{"compound": "TiWCr", "space_group": "I4mm", "method": "r²SCAN", "real part of the dielectric function at 633 nm": 2.9, "imaginary part of the dielectric function at 633 nm": 32}
{"compound": "GaFeZr", "space_group": "Imma, No. 74", "method": "r²SCAN", "real part of the dielectric function at 633 nm": 0.17, "imaginary part of the dielectric function at 633 nm": 21}
{"compound": "Bi4AlSr4", "space_group": "P4_2/nmc, No. 137", "method": "r2SCAN+rVV10", "real part of the dielectric function at 633 nm": 9.8, "imaginary part of the dielectric function at 633 nm": 5.0}
{"compound": "Eu2ZnGa", "space_group": "Fm-3m", "method": "r²SCAN", "real part of the dielectric function at 633 nm": 0.53, "imaginary part of the dielectric function at 633 nm": 17}